DFT results

formula; space group; system; method; remark; result
Zr3Ti4N7; R-3m; -; HSE03; -; density of states within about 0.4 eV of the Fermi level 0.325 states/eV per atom
(110)-oriented Ru4RhPt3 surface; P4mm; 7.6 Å slab; LDA; -; density of states within about 0.2 eV of the Fermi level 1.388 states/eV per atom
CaMg4Rh; Pmma; point defect Ca_Rh^{0}, 48-atom supercell, referenced to the pure elements; r2SCAN; -; formation energy 3.16 eV
LaZrGe; P4/nmm; point defect Zr_La^{0}, 24 atoms per supercell; r2SCAN; -; largest shift of a host atom 0.131 Å
(010)-oriented NiV2S4 surface; C2/m; 4.8 Å slab; HSE06; -; work function 5.34 eV
MgCdZn6S8; P-42m; neutral Zn vacancy (site 2 of 3), 32-atom cell; PBEsol; doubtful: the moment doesn't fit the electron count, so bands are partly filled on this k-mesh; "net spin moment of the cell 0.617 μB; largest spin moment on one atom 0.090 μB"
ZrNbCN; P4mm; -; PBEsol; -; formation energy -1.17 eV per atom
orthorhombic SrCuO2; -; point defect Sb_Cu, sublattice concentration 1/8; HSE06; -; density of states within about 0.4 eV of the Fermi level 0.141 states/eV per atom
MgBe2Te3; Cc; -; PBEsol; -; "transverse speed of sound in a polycrystal 2.332 km/s; elastic Debye temperature 263.4 K"
FeRh2Pt; P4/mmm; neutral Fe vacancy, 32-atom cell; HSE06; -; "density of states within about 0.4 eV of the Fermi level 0.515 states/eV per atom; spin polarisation near the Fermi level -4.62 %; net spin moment of the cell 31.75 μB; largest spin moment on one atom 3.754 μB"
Te3As4; R-3m; point defect V_Te^{0} (6-fold site), 49 atoms per supercell; HSE06+D3(BJ); -; density of states within about 0.4 eV of the Fermi level 0.323 states/eV per atom
Li2UF8; I4/mmm; -; r2SCAN; -; formation energy -3.31 eV per atom
SrBaCaNSb; Pmmm; -; r2SCAN; -; "shear modulus (Hill average) 37.67 GPa; Young's modulus (Hill average) 90.00 GPa; energy of mixing from SrCa2NSb and SrBa2NSb in the P4/mmm structure 42.22 meV/atom; Poisson's ratio (Hill average) 0.194; longitudinal speed of sound in a polycrystal 4.596 km/s; transverse speed of sound in a polycrystal 2.831 km/s"
Ge7SSe5Te; Cm; point defect H_i^{0}, 42-atom supercell, referenced to the pure elements; MACE-MPA-0 (machine-learned potential); -; formation energy 0.46 eV
Zn5S2SeTe2; I-4m2; -; Stillinger-Weber (force field); -; "shear modulus (Hill average) 33.15 GPa; Young's modulus (Hill average) 88.12 GPa; elastic constant C11 153.8 GPa; elastic constant C12 56.78 GPa; elastic constant C13 65.49 GPa; elastic constant C33 102.5 GPa"
Hf2ZrSnSe8; P2/m; point defect Sn_Hf^{0} (site 2 of 2), 24 atoms per supercell; optB88-vdW; -; density of states within about 0.4 eV of the Fermi level 0.311 states/eV per atom